K4BiSbO5 in Amm2; MACE-MPA-0 (machine-learned potential) (remark: doubtful: the cell and its end members may not have kept one structure); ΔE_mix vs. Amm2 K4Sb2O5 and Amm2 K4Bi2O5 16.59 meV/atom